| compound | space group | case | theory | result |
|---|---|---|---|---|
| tetragonal NiK2Br4 | No. 139 | - | AM05 | density of states within about 0.2 eV of the Fermi level 0.278 states/eV per atom; spin polarisation near the Fermi level 12.69 %; largest spin moment on one atom 0.264 μB |
| trigonal Sn2TiS6 | No. 162 | on the lattice of HfSn2S6 | hybrid DFT (HSE06) | computed smallest direct gap 1.143 eV |